DFT results

| formula | space group | method | result |
|---|---|---|---|
| iron sulfide Fe$_{4}$S$_{5}$ | P4/n | r2SCAN+rVV10 | electrons per atom (filled shells, Fe 3d) 6.4; band centre from the valence band top (filled shells, Fe 3d) -3.21 eV; electrons per atom (filled shells, S 3p) 4.7; band centre from the valence band top (filled shells, S 3p) -3.29 eV |
| titanium molybdenum germanide TiMoGe$_{4}$ | C2/m | r2SCAN | electrons per atom (filled shells, Ge 4p) 2.6; band centre from the Fermi level (filled shells, Ge 4p) -3.72 eV |
| BaSbAs | Amm2 | r2SCAN+rVV10 | electrons per atom (filled shells, Ba 5p) 6.0; band centre from the Fermi level (filled shells, Ba 5p) -13.37 eV; electrons per atom (filled shells, Sb 5s) 1.8; band centre from the Fermi level (filled shells, Sb 5s) -8.68 eV; electrons per atom (filled shells, Sb 5p) 3.7; band centre from the Fermi level (filled shells, Sb 5p) -2.03 eV |
| Ba8Ag5Au | I-4 | r2SCAN | electrons per atom (filled shells, Ba 5p) 6.0; band centre from the Fermi level (filled shells, Ba 5p) -14.58 eV; electrons per atom (filled shells, Ag 4d) 9.9; band centre from the Fermi level (filled shells, Ag 4d) -5.06 eV; electrons per atom (filled shells, Au 5d) 9.9; band centre from the Fermi level (filled shells, Au 5d) -4.66 eV |
| lanthanum yttrium carbide LaYC$_{4}$ | C2/m | r2SCAN | electrons per atom (filled shells, C 2p) 3.0; band centre from the Fermi level (filled shells, C 2p) -4.75 eV |
| francium mercury fluoride Fr$_{2}$Hg$_{2}$F$_{7}$ | C2/m | r2SCAN | electrons per atom (filled shells, Hg 5d) 9.7; band centre from the Fermi level (filled shells, Hg 5d) -5.00 eV; electrons per atom (filled shells, F 2p) 5.7; band centre from the Fermi level (filled shells, F 2p) -2.55 eV |
| YMgScSe4 | Imma | r2SCAN+rVV10 | electrons per atom (filled shells, Y 4d) 1.8; electrons per atom (filled shells, Sc 3d) 1.6; electrons per atom (filled shells, Se 4p) 4.9; band centre from the valence band top (filled shells, Se 4p) -1.93 eV |
| cesium potassium gold phosphide CsK$_{2}$Au$_{3}$P$_{2}$ | R$\bar{3}$m | r2SCAN+rVV10 | electrons per atom (filled shells, Cs 5p) 6.0; band centre from the valence band top (filled shells, Cs 5p) -9.25 eV; electrons per atom (filled shells, K 3p) 6.0; band centre from the valence band top (filled shells, K 3p) -14.53 eV; electrons per atom (filled shells, Au 5d) 9.7; band centre from the valence band top (filled shells, Au 5d) -3.80 eV |
| C$_{16}$H$_{8}$N$_{2}$ | P$\bar{1}$ | r2SCAN+rVV10 | electrons per atom (filled shells, C 2p) 2.7; band centre from the valence band top (filled shells, C 2p) -5.15 eV; electrons per atom (filled shells, H 1s) 0.7; band centre from the valence band top (filled shells, H 1s) -5.98 eV; electrons per atom (filled shells, N 2p) 3.5; band centre from the valence band top (filled shells, N 2p) -3.77 eV |
| NiFeO(PO$_{4}$) | Pnma | r2SCAN+U | electrons per atom (filled shells, O 2p) 5.1; band centre from the valence band top (filled shells, O 2p) -3.52 eV |
| Pb$_{4}$MgTi$_{2}$WO$_{12}$ | I4/mmm | r2SCAN | electrons per atom (filled shells, W 5d) 3.0; band centre from the valence band top (filled shells, W 5d) -4.62 eV; electrons per atom (filled shells, O 2p) 5.0; band centre from the valence band top (filled shells, O 2p) -2.46 eV |
| SrAg12 | I4/mmm | r2SCAN | electrons per atom (filled shells, Ag 4d) 9.9; band centre from the Fermi level (filled shells, Ag 4d) -4.77 eV |